Simulation summary

trigonal Mo₂V₂SeTe₇ (P3m1), point defect Fe_Mo (site 1 of 2), with 25% iron
functional: rVV10
density of states within about 0.4 eV of the Fermi level: 0.453 states/eV per atom
spin polarisation near the Fermi level: -12.70 %
net spin moment of the cell: 5.249 μB
largest spin moment on one atom: 1.778 μB

trigonal Pt₃TeSe₅ (P3m1), point defect P_Se (site 2 of 5), 1/20 substitution
functional: PBE+D3(BJ)
density of states within about 0.4 eV of the Fermi level: 0.291 states/eV per atom

TiVO4 (Cmmm), Al substituting for Ti, 1 in 4
functional: PBE
density of states within about 0.4 eV of the Fermi level: 0.347 states/eV per atom
spin polarisation near the Fermi level: 87.06 %
net spin moment of the cell: 2.998 μB
largest spin moment on one atom: 0.852 μB

tetragonal AuInGe₂N₄ (I-4), point defect Zn_In, 1/4 substitution
functional: PBE+D3(BJ)
remark: doubtful
density of states within about 0.4 eV of the Fermi level: 0.148 states/eV per atom

hexagonal MoTaS₂Se₂ (P-6m2)
functional: PBE
remark: doubtful
density of states within about 0.4 eV of the Fermi level: 0.391 states/eV per atom

SrNi2As2 (I4/mmm), neutral As interstitial, under +1.2% of biaxial strain in the (001) plane (on the ordered crystal's own axes), 25-atom cell
functional: WC
density of states within about 0.4 eV of the Fermi level: 0.614 states/eV per atom

monoclinic PdTaNbS₆ (Cm), point defect V_S× (site 1 of 6), calculated in a cell of 27 atoms
functional: PBE
density of states within about 0.4 eV of the Fermi level: 0.268 states/eV per atom

hexagonal SnWTe₄ (P-6m2)
functional: optB88-vdW
density of states within about 0.4 eV of the Fermi level: 0.406 states/eV per atom

trigonal Au₂ZnSiO₄ (P-3m1)
functional: SCAN
remark: doubtful
density of states within about 0.4 eV of the Fermi level: 0.544 states/eV per atom

rhombohedral Hf₃TiN₄ (R-3m)
functional: PBEsol
density of states within about 0.4 eV of the Fermi level: 0.339 states/eV per atom

hexagonal BaFe₂Al₉ (P6/mmm), point defect Cr_Fe, 1/4 substitution
functional: PBE
density of states within about 0.4 eV of the Fermi level: 0.521 states/eV per atom
spin polarisation near the Fermi level: -19.44 %
net spin moment of the cell: 3.213 μB
largest spin moment on one atom: 1.617 μB

Nb6AlSiC4 (P-6m2), Cl substituting for C (site 2 of 2), 1 in 16
functional: PBE
density of states within about 0.4 eV of the Fermi level: 0.400 states/eV per atom

VW2N3 (Amm2), neutral N vacancy (next to 4 V and 2 W), 30-atom cell
functional: PBE
density of states within about 0.4 eV of the Fermi level: 0.462 states/eV per atom

rhombohedral Si₂CGe (R3m), point defect Ge_Si× (next to 4 C), calculated in a cell of 32 atoms
functional: rSCAN
density of states within about 0.4 eV of the Fermi level: 0.179 states/eV per atom

AgCuAl3 (P3m1), Pb substituting for Ag, 1 in 6
functional: r2SCAN
density of states within about 0.4 eV of the Fermi level: 0.270 states/eV per atom

trigonal NbSiC₂ (P3m1), point defect Ga_Si (site 2 of 4), with 25% gallium
functional: PBE
remark: doubtful: the average over energy may be far from the value at the Fermi level itself, and can even change the other way
density of states within about 0.4 eV of the Fermi level: 0.240 states/eV per atom

rhombohedral GeBiTe₂ (R-3m), point defect Te_Ge×, calculated in a cell of 28 atoms
functional: LDA
remark: doubtful
density of states within about 0.4 eV of the Fermi level: 0.498 states/eV per atom

tetragonal CeAsS (P4/nmm), point defect Se_S, with 25% selenium
functional: revPBE
density of states within about 0.4 eV of the Fermi level: 1.401 states/eV per atom
spin polarisation near the Fermi level: 78.50 %
largest spin moment on one atom: 0.770 μB

monoclinic Hf₆Al₂CN (C2/m), point defect V_Hf× (next to 1 C and 1 N), calculated in a cell of 30 atoms
functional: PBE
density of states within about 0.4 eV of the Fermi level: 0.590 states/eV per atom

orthorhombic W₂SiGe (Pmm2), point defect V_W× (next to 2 Ge and 4 Si), calculated in a cell of 32 atoms
functional: r2SCAN
density of states within about 0.4 eV of the Fermi level: 0.435 states/eV per atom

cubic NiRu₃Si₈ (Pm-3m)
functional: PBEsol
remark: doubtful
density of states within about 0.4 eV of the Fermi level: 0.490 states/eV per atom

hexagonal TaC (P6₃mc), point defect Cᵢ×, calculated in a cell of 36 atoms
functional: PBE
density of states within about 0.4 eV of the Fermi level: 0.369 states/eV per atom

LiFeP (P4/nmm), neutral P vacancy, 24-atom cell
functional: r2SCAN
remark: doubtful
density of states within about 0.4 eV of the Fermi level: 0.387 states/eV per atom
spin polarisation near the Fermi level: 0.88 %
net spin moment of the cell: 4.389 μB
largest spin moment on one atom: 2.357 μB

C11b Hf₂Cu, -0.8% biaxial strain in the (001) plane
functional: r2SCAN
density of states within about 0.4 eV of the Fermi level: 0.503 states/eV per atom

ThSi2 (I41/amd)
functional: AM05
density of states within about 0.4 eV of the Fermi level: 0.688 states/eV per atom

orthorhombic CdSn₅O₆ (Pmm2), point defect S_O (site 1 of 4), 1/12 substitution
functional: LDA
density of states within about 0.4 eV of the Fermi level: 0.119 states/eV per atom

orthorhombic Ta₂F (Fmmm)
functional: PBEsol
density of states within about 0.4 eV of the Fermi level: 0.675 states/eV per atom

TaP (P-6m2), Hf substituting for Ta, under -1.2% of biaxial strain in the (0001) plane, 1 in 18
functional: TPSS
density of states within about 0.4 eV of the Fermi level: 0.206 states/eV per atom

FeNiB2 (Pmn21)
functional: PBEsol
density of states within about 0.4 eV of the Fermi level: 0.489 states/eV per atom

WN (P63/mmc), Bi substituting for W (site 1 of 2), 25% Bi
functional: RPBE
density of states within about 0.4 eV of the Fermi level: 0.383 states/eV per atom

monoclinic Re₂S₃Se (Pm), point defect Bi_Se, 1/4 substitution
functional: PBE+D3(BJ)
density of states within about 0.4 eV of the Fermi level: 0.313 states/eV per atom

orthorhombic Fe₃CoNi₄B₄ (Amm2)
functional: LAK
density of states within about 0.4 eV of the Fermi level: 0.540 states/eV per atom
spin polarisation near the Fermi level: -47.96 %
largest spin moment on one atom: 2.723 μB